When PbSiGe2 [P-4m2] (same cell size and shape as SnSiGe2) is calculated with PBE (remark: doubtful), the density of states within about 0.2 eV of the Fermi level is 0.084 states/eV per atom.
When In3N2As [Imm2] (-2% biaxial strain in the (001) plane) is calculated with PBEsol, the density of states within about 0.2 eV of the Fermi level is 0.120 states/eV per atom, the energy relative to the unstrained cell is 5.237 meV/atom and the mean in-plane stress, positive in tension is -2.196 GPa.
We ran r2SCAN+D3(BJ) on AgCu2Sn [R3m] and found that its density of states within about 0.2 eV of the Fermi level is 0.207 states/eV per atom.
We ran PBEsol on LaAuSb2 [P4/nmm] and found that its density of states within about 0.2 eV of the Fermi level is 0.304 states/eV per atom.